Computed values

With r2SCAN+rVV10, we obtain for (Zn, Hf) co-doped layered hexagonal AlN with 16.7% Zn and 16.7% Hf on the cation sites, layers held flat (in-plane lattice fixed to that of wurtzite (0001) at 0% biaxial strain, one Al32Zn8Hf8N48 special quasirandom structure) (remark: not checked against measurements) an a-axis lattice constant of 3.214 angstrom and a cell parameter c of 4.611 angstrom.

With r2SCAN, we obtain for an In atom (bonded to 5 O; to 6 O without the defect; 3.67 Å from the defect) at interstitial H (charge -1; as a hydroxyl; nearest metals In at 2.4 Å, In at 2.5 Å, In at 2.5 Å, In at 2.6 Å and Ga at 3.0 Å) in amorphous In-Ga-O with In:Ga = 2:1 (remark: such values missed their lab check, which had only other elements; a learned potential made the glass; metals trap two of the electrons, and in HSE06 such forms are almost never as stable as charge +1; includes a lasting rearrangement of the glass) a nuclear quadrupole interaction constant C_Q(¹¹⁵In) of 210 MHz and an EFG asymmetry parameter η of 0.47.

Calculations on the gas-phase oxidative addition Rh(MeCp) + SiHCl3 → RhH(SiCl3)(MeCp) with ωB97X-D3(BJ) (remark: an atom bridges the metal and another atom in the product) yield a Rh Hirshfeld charge (product) of 0.19 e.

Calculations on the reaction HCl(g) → HCl(surface, split or whole) on hexagonal La2O3(0001) + 0.8 HCl/nm² (adsorbed on the bare surface) (in-plane supercell area: 1.20 nm2) with HSE06//r2SCAN+rVV10 (remark: not checked against measurements) yield a mean ΔE_rxn from zero up to this coverage of -1.81 eV.

Calculations on the reaction 3 Mo(N(CH3)2)4(g) + SiH3N(CH3)2(g) → Mo3Si(s) + 8 HN(CH3)2(g) + 5 CH3NCH2(g) with RPBE//rev-vdW-DF2 (remark: this method missed its lab check, putting depositions too far uphill) yield a reaction energy without zero-point or thermal corrections of -2.04 eV, a ΔG_rxn (200 °C, each gas at 1 bar) of -8.80 eV, a ΔG_rxn (300 °C, each gas at 1 bar) of -10.17 eV and a ΔG_rxn (400 °C, each gas at 1 bar) of -11.53 eV.

With PBEsol on HSE06 geometries, we obtain for the Ga-O pair (Ga_{As}–O_{As}) in AsGa (charge 0, spin 1/2, about C1 symmetry, nucleus: Ga with 1 Ga at 2.37 Å and 3 As at 2.46 to 2.48 Å, 2.37 Å from the atom with the most spin) an integrated spin magnetization in the atom's Voronoi volume of 0.005 electrons.

With rev-vdW-DF2, we obtain for an adlayer of iPr-amd on Al-terminated Ni2Al3(10-11) (1.93 nm² cell, iPr-amd: N,N'-diisopropylacetamidinate) (remark: a forced packing, past saturation) an electron work function at a surface coverage of 2.6 nm⁻² of 2.96 eV and a q_Bader per adsorbate (average, 2.6 nm⁻²) of -1.25 e.

Calculations on the reaction CHCC* → CH* + C2* on Si/Ti-terminated Ti5Si3(0001) with RPBE//rev-vdW-DF2 (remark: not checked against measurements; the program warned about an electronic state; an adsorbed atom has sunk below the surface) yield an energy of reaction with all species adsorbed separately of -1.19 eV.

With B2GP-PLYP-D3(BJ)//ωB97X-D3(BJ), we obtain for the gas-phase dissociative electron attachment e⁻ + Ti(NHtBu)(OMe)3 → Ti(OMe)3 + NHtBu⁻ (remark: not checked against measurements) a thermochemical threshold at 0 K of 2.70 eV.

With ωB97M-V//ωB97X-D3(BJ), we obtain for the gas-phase dissociation Sc(NH2)(OEt)2⁻ → Sc(OEt)2⁻ + NH2 (remark: not checked against measurements) a D(0 K) of 3.71 eV.

With binary-encounter-Bethe (BEB) theory on G0W0 levels//ωB97X-D3(BJ), we obtain for gaseous Ge(NH2)4 (name: tetraaminogermane) (remark: not checked against measurements) a total electron impact ionisation cross-section at 10 eV of 0.133 Å², a total electron impact ionisation cross-section at 12 eV of 0.903 Å², a total electron impact ionisation cross-section at 15 eV of 2.48 Å², a total electron impact ionisation cross-section at 20 eV of 5.56 Å², a total electron impact ionisation cross-section at 30 eV of 10.1 Å² and a total electron impact ionisation cross-section at 50 eV of 13.9 Å².

With ωB97M-V/C-PCM//B3LYP-D4, we obtain for the aqueous-phase reaction of HF, with H3O⁺, on SiH3-H that breaks its Si-H bond (direct reaction with 1 M pre-associated etchant without forming an adduct, 3 extra explicit solvent waters) (remark: this method missed its lab check) a Gibbs energy of activation at 25 °C taken as the largest increase from the reactants or any preceding minimum of 109.9 kJ mol⁻¹ and a log10 of the pseudo-first-order Eyring rate constant per bond in s⁻¹ at 25 °C and 1 mol/L preassociated etchant of -6.5.